Simulation summary

According to DFT (r2SCAN), Sc2NF (space group R-3m) has a K0 of 115 GPa.
At the DFT (r2SCAN) level, Na4OBr2 (space group I4/mmm) shows a K0 of 28 GPa.
At the DFT (r2SCAN) level, Cu2ZnCl4 (space group I-42m) shows a K0 of 26 GPa.
At the DFT (r2SCAN) level, Cu2GaBS4 (space group I-4) shows a K0 of 101 GPa.